compound, system, theory, remark, stable charge across the gap of bixbyite In2O3 [e]
interstitial hydrogen near the interface between amorphous Al2O3 and bixbyite In2O3(001), "distance to interface 1 = 1.2 Å, in a-Al2O3, CN(O) = 1 at q = +1, CN(In) = 2 at q = -1", HSE, one site in one model; shallow levels aren't counted, 1